Simulation summary

Calculations on the initial uptake of MoO2Cl2 after the inhibitor phenol (100 Pa; a full layer wherever it stays) on bare Mo(110) versus amorphous Si3N4 with surface densities of 4.3 nm⁻² NH2 and 4.3 nm⁻² NH (at 10 Pa precursor) with transition-state theory on rev-vdW-DF2//r2SCAN+rVV10 (no better than guessing on published processes) (remark: this method missed its lab check on sticking probabilities; first steps on ideal surfaces, not a film's selectivity; one patch of a glass that a learned potential made; the limits are for a further step that takes 1 s or no time; the slab has a lower form; this approach missed its lab check on selectivity; uptake on Mo(110) is rough) yield a lower limit of log10 of the uptake rate on Mo(110) over that on Si3N4 (250 °C) of -3.2 and a upper limit of log10 of the uptake rate on Mo(110) over that on Si3N4 (250 °C) of 2.4. Calculations on an Al atom (in C3H11AlN; bonded to 2 H and N, and to 3 Cu of the surface) of reacted AlH3(NMe3) (split into C3H11AlN (on Cu) and H (on Cu)) on adsorbate-free Cu (111) facet (surface concentration Γ = 1.14 nm⁻²) with RPBE ΔSCF on r2SCAN+rVV10 geometries (remark: not checked against measurements; other products may be lower) yield a core-level Al 2p3/2 binding-energy shift (relative to Al bonded to 3 H and N in gaseous AlH3(NMe3), after adding the adsorbate-free surface's work function) of -0.82 eV.